When wurtzite AlSb is calculated with r2SCAN meta-GGA, the enthalpy of formation is -0.26 eV atom⁻¹. As measured, AlSb (F-43m) has a formation enthalpy of -12.034 kcal/mol (298 K).
When Ti3Mg2N5 (space group R-3m, rhombohedral) is calculated with r2SCAN meta-GGA, the volume per atom is 9.7 A^3/atom.
When Na5C4S2 (space group Cmcm) (no spin) is calculated with r2SCAN meta-GGA, the elastic shear modulus is 36.7 GPa and the modulus of elasticity is 91.9 GPa.
We ran HSE06 hybrid DFT on Sn2Zn4SeS3Cl8 (space group Pm, monoclinic) and found that its calculated band gap is 1.88 eV.
We ran r2SCAN+rVV10 on InAgRb2Sb2 (space group Ibam, orthorhombic) and found that its K_0 is 25 GPa.
When V2Cu5O8 (space group P-1, triclinic) is calculated with r2SCAN+U (remark: the magnetic order is undecided), the largest atomic magnetic moment is 0.62 Bohr magnetons, the magnetization is 0.06 T and the energy of the lowest non-ferromagnetic order relative to the ferromagnetic state is 0.0 meV per magnetic atom.
When MgSi8N10 (space group C2/m) is calculated with r2SCAN meta-GGA, the enthalpy of formation is -1.02 eV atom⁻¹.
When Al6TeO12 (space group P-31c) is calculated with HSE06 hybrid DFT, the calculated smallest valence-to-conduction band separation at the same k-point is 5.06 eV, the calculated energy gap including spin-orbit interaction is 5.06 eV, the crystallographic density D_x is 4.76 g/cm³ and the decomposition energy ΔE_d (compound minus competing phases) is 54 meV/atom.
When tetragonal WNiSr2O6 is calculated with r2SCAN+U, the crystallographic density D_x is 6.94 g/cm³ and the decomposition energy ΔE_d (compound minus competing phases) is -33 meV/atom. Experiment gives WNiSr2O6 (tetragonal double perovskite, I4/m) a density of 6.97 g/cm³ (powder, nanostructure, 292 K, X-ray density, nanocrystalline, 49 nm crystallites, XRD Rietveld refinement).
When BeLi2Ge (space group F-43m, cubic) is calculated with r2SCAN+rVV10, the K_0 is 63 GPa.
When the (01-18) surface of IrGaSi6 (space group R-3m) is calculated with r2SCAN meta-GGA, the surface formation energy is 1.36 J/m².
We ran AMSET without the carriers' screening of phonons (r2SCAN's bands fitted to HSE06's, with spin-orbit coupling) on Si2TeS (space group P21, monoclinic) (temperature: 900, bands: hse06, carriers: holes, doping: 19) and found that its Seebeck coefficient calculated with AMSET at 900 K and a hole concentration of 10¹⁹ cm⁻³ is 520 μV K⁻¹, its p-type PF_max (AMSET, 900 K) is 19.7 μW/(cm K²), its doping-optimised p-type AMSET power factor along the most favourable axis at 900 K is 53.2 μW/(cm K²), its thermoelectric power factor (PF) anisotropy ratio, best/worst axis, with hole doping optimized for the best axis (AMSET, T = 900 K) is 169.4 and its peak p-type ZT at 900 K with an assumed lattice thermal conductivity is 1.11.